Computed values

Hf3Ta2S3Se7 in P3m1
functional: DFT (r2SCAN)
density of states within about 0.4 eV of the Fermi level: 0.308 states/eV per atom

Mo3VSe6Te2 in Cm
functional: optB88-vdW
density of states within about 0.4 eV of the Fermi level: 0.505 states/eV per atom